When wurtzite ZnO containing 8.33 at.% calcium relative to total cations ((0001) film at 0% biaxial strain, one quasi-random Zn44Ca4O48 cell) is calculated with LDA (remark: not checked against measurements), the piezoelectric coupling coefficient k_t^2 is 10.8 %.

When wurtzite ZnO containing 50 at.% cadmium relative to total cations (stress-free, one quasi-random Zn24Cd24O48 cell) is calculated with r2SCAN (remark: not checked against measurements; the gap is narrow, which makes responses unsure), the piezoelectric coupling coefficient k_t^2 is 13.3 %.

When wurtzite AlN doped with 50% Sc on the cation sites, with the dopants aligned in continuous columns along the c axis (stress-free, Al24Sc24N48 cell) is calculated with r²SCAN+rVV10 (remark: this method missed its lab check; functionals disagree widely), the piezoelectric coupling coefficient k_t^2 is 39.0 %.

When wurtzite-type AlN with zinc substituted on 25% and tantalum on 12.5% of the cation sites (stress-free, one quasi-random Al30Zn12Ta6N48 cell) is calculated with HSE06 (remark: the same calculation in r2SCAN+rVV10 missed its lab check), the piezoelectric coupling coefficient k_t^2 is 8.8 %.

When wurtzite Zn0.67Mg0.33O with Be on 8.33% of the cation sites (stress-free, one quasi-random Zn28Mg16Be4O48 cell) is calculated with r²SCAN+rVV10 (remark: not checked against measurements), the piezoelectric coupling coefficient k_t^2 is 12.7 %.

We ran LDA on wurtzite GaN containing 8.33 at.% indium relative to total cations (stress-free, one quasi-random Ga44In4N48 cell) (remark: not checked against measurements) and found that its piezoelectric coupling coefficient k_t^2 is 1.9 %.

When wurtzite AlN with Zn on 6.25% of the cation sites and compensating vacancies on 2.08% of the N sites (stress-free, one quasi-random Al45Zn3N47 cell) is calculated with r²SCAN+rVV10 (remark: this method missed its lab check), the piezoelectric coupling coefficient k_t^2 is 7.6 %.

We ran r2SCAN on wz-GaN with Sc on 41.7% of all cation sites, ordered into alternate cation layers along c (stress-free, Ga28Sc20N48 cell) (remark: not checked against measurements) and found that its piezoelectric coupling coefficient k_t^2 is 6.5 %.

When wurtzite Al0.67Sc0.33N containing 16.7 at.% gallium relative to total cations (stress-free, one quasi-random Al24Sc16Ga8N48 cell) is calculated with r2SCAN (remark: the same calculation in r2SCAN+rVV10 missed its lab check), the piezoelectric coupling coefficient k_t^2 is 16.3 %.

When wurtzite GaN containing 50 at.% lutetium relative to total cations (stress-free, one quasi-random Ga24Lu24N48 cell) is calculated with r²SCAN+rVV10 (remark: not checked against measurements), the piezoelectric coupling coefficient k_t^2 is 21.4 %.

When wurtzite-structure AlN with 6.25% cation-site occupancy by hafnium and 2.08% charge-compensating metal-site vacancies (stress-free, one quasi-random Al44Hf3N48 cell) is calculated with r2SCAN (remark: the same calculation in r2SCAN+rVV10 missed its lab check), the piezoelectric coupling coefficient k_t^2 is 8.5 %.

We ran r²SCAN+rVV10 on Be,O-codoped wurtzite AlN with 4.17% of the cation sites occupied by Be and 4.17% of the anion sites by O (stress-free, one quasi-random Al46Be2N46O2 cell) (remark: this method missed its lab check) and found that its piezoelectric coupling coefficient k_t^2 is 7.1 %.

When wurtzite AlN containing 33.3 at.% gallium relative to total cations (stress-free, one quasi-random Al32Ga16N48 cell) is calculated with LDA (remark: the same calculation in r2SCAN+rVV10 missed its lab check), the piezoelectric coupling coefficient k_t^2 is 4.6 %.

When wurtzite Al0.67Sc0.33N containing 16.7 at.% gallium relative to total cations ((0001) film at -1% biaxial strain, one quasi-random Al24Sc16Ga8N48 cell) is calculated with r2SCAN (remark: the same calculation in r2SCAN+rVV10 missed its lab check), the piezoelectric coupling coefficient k_t^2 is 11.6 %.

When wurtzite-type GaN with calcium substituted on 12.5% and zirconium on 12.5% of the cation sites (stress-free, one quasi-random Ga36Ca6Zr6N48 cell) is calculated with PBEsol (remark: not checked against measurements), the piezoelectric coupling coefficient k_t^2 is 6.6 %.

When wurtzite-structure GaN with 12.5% cation-site occupancy by germanium and 4.17% charge-compensating metal-site vacancies (stress-free, one quasi-random Ga40Ge6N48 cell) is calculated with r2SCAN (remark: not checked against measurements), the piezoelectric coupling coefficient k_t^2 is 1.5 %.

We ran LDA on wurtzite AlN with Be on 8.33% of the cation sites and Ge on 8.33% of the cation sites (stress-free, one quasi-random Al40Be4Ge4N48 cell) (remark: the same calculation in r2SCAN+rVV10 missed its lab check) and found that its piezoelectric coupling coefficient k_t^2 is 7.0 %.

We ran r²SCAN+rVV10 on wurtzite GaN containing 4.17 at.% dysprosium relative to total cations (stress-free, one quasi-random Ga46Dy2N48 cell) (remark: not checked against measurements) and found that its piezoelectric coupling coefficient k_t^2 is 2.1 %.

We ran r²SCAN+rVV10 on wurtzite Al0.75Sc0.25N with Zr on 6.25% of the cation sites and compensating vacancies on 2.08% of the cation sites ((0001) film at -3% biaxial strain, one quasi-random Al32Sc12Zr3N48 cell) (remark: this method missed its lab check) and found that its piezoelectric coupling coefficient k_t^2 is 10.0 %.

When wurtzite GaN with Zr on 18.8% of the cation sites and compensating vacancies on 6.25% of the cation sites (stress-free, one quasi-random Ga36Zr9N48 cell) is calculated with r²SCAN+rVV10 (remark: not checked against measurements), the piezoelectric coupling coefficient k_t^2 is 0.9 %.

We ran r2SCAN on wz-AlN with Y on 25% of all cation sites, ordered into alternate cation layers along c (stress-free, Al36Y12N48 cell) (remark: the same calculation in r2SCAN+rVV10 missed its lab check) and found that its piezoelectric coupling coefficient k_t^2 is 6.9 %.

We ran PBEsol on wurtzite AlN with Ca on 16.7% of the cation sites and Zr on 16.7% of the cation sites ((0001) film at +1% biaxial strain, one quasi-random Al32Ca8Zr8N48 cell) (remark: the same calculation in r2SCAN+rVV10 missed its lab check) and found that its piezoelectric coupling coefficient k_t^2 is 16.7 %.

When wurtzite AlN with Ca on 18.8% of the cation sites and compensating vacancies on 6.25% of the N sites (stress-free, one quasi-random Al39Ca9N45 cell) is calculated with LDA (remark: the same calculation in r2SCAN+rVV10 missed its lab check), the piezoelectric coupling coefficient k_t^2 is 5.4 %.

We ran HSE06 on wurtzite ZnO with Mg on 33.3% of the cation sites (stress-free, one quasi-random Zn32Mg16O48 cell) (remark: not checked against measurements) and found that its piezoelectric coupling coefficient k_t^2 is 10.9 %.

We ran r²SCAN+rVV10 on wurtzite-type GaN with zinc substituted on 6.25% and tungsten on 2.08% of the cation sites (stress-free, one quasi-random Ga44Zn3WN48 cell) (remark: not checked against measurements) and found that its piezoelectric coupling coefficient k_t^2 is 1.6 %.

When wurtzite GaN containing 29.2 at.% scandium relative to total cations (stress-free, one quasi-random Ga34Sc14N48 cell) is calculated with PBEsol (remark: not checked against measurements), the piezoelectric coupling coefficient k_t^2 is 7.5 %.

We ran r2SCAN on wurtzite ZnO containing 8.33 at.% calcium relative to total cations (stress-free, one quasi-random Zn44Ca4O48 cell) (remark: not checked against measurements) and found that its piezoelectric coupling coefficient k_t^2 is 11.4 %.

When wurtzite-type AlN with calcium substituted on 16.7% and titanium on 16.7% of the cation sites ((0001) film at +3% biaxial strain, one quasi-random Al32Ca8Ti8N48 cell) is calculated with PBEsol (remark: the same calculation in r2SCAN+rVV10 missed its lab check), the piezoelectric coupling coefficient k_t^2 is 22.1 %.

We ran HSE06 on wurtzite AlN containing 29.2 at.% scandium relative to total cations (stress-free, one quasi-random Al34Sc14N48 cell) (remark: the same calculation in r2SCAN+rVV10 missed its lab check) and found that its piezoelectric coupling coefficient k_t^2 is 17.9 %.

When wurtzite-type AlN with zinc substituted on 16.7% and zirconium on 16.7% of the cation sites ((0001) film at +2% biaxial strain, one quasi-random Al32Zn8Zr8N48 cell) is calculated with LDA (remark: the same calculation in r2SCAN+rVV10 missed its lab check), the piezoelectric coupling coefficient k_t^2 is 22.2 %.

When wurtzite ZnO containing 25 at.% beryllium relative to total cations ((0001) film at -1% biaxial strain, one quasi-random Zn36Be12O48 cell) is calculated with LDA (remark: not checked against measurements), the piezoelectric coupling coefficient k_t^2 is 4.0 %.

When wurtzite GaN with Y on 33.3% of the cation sites ((0001) film at +1% biaxial strain, one quasi-random Ga32Y16N48 cell) is calculated with LDA (remark: not checked against measurements), the piezoelectric coupling coefficient k_t^2 is 13.7 %.